First-principles data

Q: What does PBEsol+D3(BJ) give for CdZn2S3 (I-4m2)?
A: The calculated smallest direct gap is 1.426 eV.

Task: estimate the GGA-PBEsol result for the (100) face of AlIn2NAs2 (No. 44) (5.8 Å thick film) (remark: doubtful: it includes the strain energy of another functional's geometry).
Answer: surface energy 0.66 J/m2